Calculated properties

formula & space group & case & method & remark & result \\
\hline
graphite (0001) substrate & - & one impact of a neutral 14 eV Ar atom, polar angle of incidence 45°, impact parameters of 1.90 Å and 0.92 Å with respect to two first-layer C atoms, surface temperature 0 K, evaluated when the force on the projectile peaks & r2SCAN+rVV10 on r2SCAN geometries & not checked against measurements; one trajectory, not a mean & P.E. w.r.t. the resting slab and a non-interacting projectile 4.48 eV \\
Al5Mo & R-3c & Al–Mo vacancy pair & RPBE + transition-state theory with r2SCAN vibrations & the same calculation in r2SCAN missed its lab check on diffusion in compounds; a lower path may exist & log10 of the basal-plane defect diffusion coefficient in cm²/s at 300 °C -30.1 \\
O at the asymmetric 35.4° grain boundary (1 -4 1)/(-11 -4 5) (Σ27) in bcc Mo & - & lowest-energy configuration found, 3.17 solute atoms/nm² & PBEsol + Landauer transport & the same calculation in r2SCAN missed its lab check on pure metals' clean boundaries; the solute changed the boundary's structure & added area-specific resistance vs. the undoped boundary 0.111 fΩ m²; Sharvin-corrected specific resistance 1.02 fΩ m²; electron reflection coefficient R (mean), (1 -4 1) side incidence 56.5 %; electron reflection coefficient R (mean), (-11 -4 5) side incidence 55.9 %; ballistic Landauer conductance per unit area 0.5516 ×10¹⁵ S/m² \\
gas-phase dissociative ionization e⁻ + Al(acac) → Al + acac⁺ (rearranged) + 2 e⁻ & - & acac: acetylacetonato & r2SCAN-D4//ωB97X-D3(BJ) & not checked against measurements & 0 K thermochemical limit for the reaction 13.49 eV \\
pre-reactive complex for MoO2Br2 + cyclo-(NHSiH2NHSiH2) → MoO2(NHSiH2NHSiH2Br)Br (gas phase) & - & singlet; second reactant: a molecular model of a silazane ring of two Si; surface modeled: silicon nitride & ωB97X-D3(BJ) & - & Hirshfeld fragment charge (first reactant) -0.20 e \\
CHOH on the Al-terminated (110) surface of Al3Ta & - & - & RPBE//rev-vdW-DF2 & the same calculation in rev-vdW-DF2 missed its lab check & ΔEf (vs. CH4(g), H2O(g), H2(g)) 2.49 eV \\
fcc Ir Σ3(112)[1-10] symmetrical tilt grain boundary with B solute & - & on an Ir site at a distance of 0.8 Å from the grain boundary plane, 1 solute atom per 0.72 nm² of boundary & DFT-r2SCAN & this method missed its lab check; the solute relaxes over 1 Å off that site & segregation energy with respect to the interstitial solute in bulk Ir (negative if bound) -0.17 eV \\
chlorine-on-oxygen substitutional defect in amorphous indium-gallium-zinc oxide (In:Ga:Zn molar ratio of 1:1:2) & - & at an O site with original Zn–O bonds of 1.97 and 2.07 Å and In–O bonds of 2.13 and 2.29 Å, EF at the CBM, referenced to ½Cl2 and ½O2 & DD-PBE0 & a learned potential made the glass; not checked against measurements; one site in one model; includes a lasting rearrangement of the glass & charged-state formation energy (q = -1) 3.83 eV \\
amorphous SiO2 with 4.1 OH/nm² & - & reaction pyrrole → NC4H4* + H* (by N-H scission, opening one of the surface's Si-O bonds), 1.45 nm² supercell & r2SCAN+rVV10 & this method missed its lab check on barriers; one patch of a glass that a learned potential made; the slab has a lower form & TS energy relative to separated reactants 1.30 eV \\
the gas-phase dissociative ionization e⁻ + YCl3(SMe2) → YCl3 + Me2S⁺ + 2 e⁻ & - & - & r2SCAN-D4//ωB97X-D3(BJ) & not checked against measurements & 0 K thermochemical limit for the reaction 9.66 eV \\
gas-phase dissociative electron attachment e⁻ + Co(acac) → Co⁻ + acac & - & acac: acetylacetonato & r2SCAN-D4//ωB97X-D3(BJ) & not checked against measurements & 0 K thermochemical limit for the reaction 2.95 eV \\
gaseous Y(SH)3 & - & name: tris(sulfanyl)yttrium & binary-encounter-Bethe (BEB) theory on Hartree-Fock orbitals with an ωB97M-V threshold & not checked against measurements; Hartree-Fock's electronic state may differ from DFT's & total electron-impact ionization cross section at 70 eV 16.1 Å²; total electron-impact ionization cross section at 100 eV 15.1 Å²; total electron-impact ionization cross section at 200 eV 11.3 Å²; total electron-impact ionization cross section at 500 eV 6.34 Å²; total electron-impact ionization cross section at 1000 eV 3.77 Å² \\
Cl in place of one Ni atom in the top plane of the Ni-terminated δ-Ni2Si(100) surface & - & axes b < a < c, Cl relaxes off the site & r2SCAN+rVV10 on rescaled rev-vdW-DF2 geometries & the same calculation in rev-vdW-DF2 missed its lab check on pure metals; metastable, as the impurity lies lower away from the site; reference state: metastable, as a structure with a displaced host atom lies lower & ΔE_seg (this site minus the equivalent site at 4.4 Å depth) -6.10 eV \\
clean Si0.5Ge0.5(100) p(2x2) slab with tilted dimers & - & one impact of a neutral 25 eV Ar atom, incident along the normal, aimed at a point 0.1 Å from the highest atom, which is Ge, on a line that passes 0.09 Å from Ge at the top and 1.84 Å from Ge 1.7 Å below the top, slab at 0 K & r2SCAN molecular dynamics & one trajectory, not a mean & d_max(Ar) below the top atom of the target (negative above it) -1.27 angstrom; distance of closest approach between the projectile and any Ge atom 1.49 angstrom; distance of closest approach between the projectile and any Si atom 3.22 angstrom; highest recoil energy among the slab's silicon atoms 5.61 eV; highest recoil energy among the slab's germanium atoms 20.69 eV \\
bare (111)-oriented Cu2O surface & - & ordered monolayer of the alcohol C4H10O (R-OH → RO* + H*, R = butyl, H* on a surface anion), surface density 3.23 molecules per nm², 1 in each cell & rev-vdW-DF2 & this kind of calculation missed its lab check; such tilts were far too large; a non-stoichiometric surface may be more stable; protons moved, so the layer isn't quite the equation's product; includes a rearrangement of the surface & chain tilt θt away from the perpendicular to the surface 63 degrees \\
amorphous InGaZnO4 & - & O atom (bonded to 1 In, 1 Ga and 2 Zn at 1.87 to 2.18 Å), defect-free, quenched sample 5 & LAK on r2SCAN geometries & such values missed their lab check; a learned potential made the glass & C_Q (e²qQ/h) of ¹⁷O -1.69 MHz \\
4H-SiC & P63mc & diffusion of the Sb_Si-v_Si complex, path: the lowest for long-range travel within one plane, charge +1 & DFT-r2SCAN & a rival form or path lies close; the supercell may bias an open shell's anisotropy; not checked against measurements & ∂Em/∂ε_biax in the (001) plane, tensile strain positive -336 meV/%; min. dE_m/dε over orientations (uniaxial stress ∥ [100], tensile ε > 0) -195 meV/%; upper limit over orientations of the slope of hopping barrier versus tensile strain, uniaxial loading along [100] -31 meV/% \\
gas-phase EI fragmentation SiH2(CF3) + e⁻ → [SiH(CF3)]⁺ + H + 2e⁻ & - & - & CCSD(T)//ωB97X-D3(BJ) & not checked against measurements & 0 K thermochemical limit for the reaction 12.45 eV \\
the reaction SiHN(C(CH3)(NCH(CH3)2))(CH(CH3)2)* → SiN(C(CH3)(NCH(CH3)2))(CH(CH3)2)* + H* on Si-terminated NiSi2(111) & - & - & r2SCAN+rVV10//rev-vdW-DF2 & the same calculation in rev-vdW-DF2 missed its lab check & activation energy (Ea) relative to the adsorbed reactant state 0.40 eV \\
OSG (SiCOH) with two methyl groups per three Si atoms (modeled as Si27C18O45H54) & - & reaction Si-O + NH3 → Si-NH2 + H-O of one molecule with one Si-O bond, scission of a representative 1.61 Å bond, with 4 O around the attacked silicon and 2 Si subtending 139° at the leaving oxygen & r2SCAN+rVV10 & this method missed its lab check on reaction energies; the glass is a bond-switching model & ΔrE relative to the infinitely separated molecule and glass, negative if exoergic 0.70 eV \\
(La, Al) co-substituted perovskite SrTiO3 (1 La on Sr sites and 1 Al on Ti sites per 4 formula units) & - & lowest-energy configuration found, (001) film under 0% biaxial strain, space group P1 & HSE06 on r2SCAN+rVV10 geometries & not checked against measurements; for one orientation of the dopants & calculated energy band gap 3.49 eV \\
reaction Sc(cyclo[CCHCHCHCH])Cp2* → ScCp2* + cyclo[CCHCHCHCH]* on Al/Sc-terminated Al3Sc(111) & - & - & harmonic transition-state theory on rev-vdW-DF2 & this method missed its lab check on barriers; the surface itself rearranges & log10 of the forward rate coefficient in s⁻¹ at 200 °C 4.3; log10 of the forward rate coefficient in s⁻¹ at 300 °C 5.7; log10 of the forward rate coefficient in s⁻¹ at 400 °C 6.7; base-10 logarithm of the per-site reverse rate constant in s⁻¹ at 300 °C and unit coverages 7.5 \\
monoclinic HfO2 & P21/c & interstitial H next to interstitial N, net spin 1 μB at charge +1 and 0 μB at charge 0, in a metastable form at charge +1 & HISS & one charge is never the lowest (negative U); such barriers missed their lab check, and real ones can be far lower & Marcus barrier for conduction-band electron capture by the +1 charge state 1.13 eV \\
the gas-phase dissociation BMe2(OiPr) → BMe2 + OiPr & - & - & ωB97M-V//ωB97X-D3(BJ) & not checked against measurements & bond dissociation energy (BDE) at 0 K 5.93 eV \\